LiCrTe2 (#166) / PBEsol (remark: doubtful: the cell is unstable against strain in DFT) / elastic stiffness c11 53.76 GPa / elastic stiffness c12 19.94 GPa / elastic stiffness c13 22.58 GPa / elastic stiffness c33 106.2 GPa / elastic stiffness c44 -8.17 GPa